Calculated properties

## tetragonal Zr5Te4(110)/titanium dioxide (112) (I41/amd)
r2SCAN+rVV10 with HSE06 band edges results
remark: this method failed a lab check: a barrier's change between two metals on one substrate
electron barrier: 0.164 eV
hole barrier: 3.43 eV

## 1L-MoTe2 in contact with gold(110)
r2SCAN+rVV10 with HSE06 band edges results
remark: this method failed a lab check: a barrier's change between two contacts, against spectra
electron barrier: 0.548 eV
hole barrier: 0.828 eV